DFT results

## Li2LaTa2O7 in I4/mmm
DFT-r2SCAN results
bulk modulus B_0: 115 GPa

## Ga3Co2 in P-3m1
DFT-r2SCAN results
bulk modulus B_0: 141 GPa

## B2 RuSc
DFT-r2SCAN results
bulk modulus B_0: 152 GPa

## InNi7As2 in I4/mmm
DFT-r2SCAN results
bulk modulus B_0: 171 GPa